r²SCAN+D3(BJ)-ATM run on Mg2Zn2SeS3 [C2] finished: ε_∞ (isotropic average) = 4.681, orientationally averaged refractive index in the long-wavelength limit = 2.164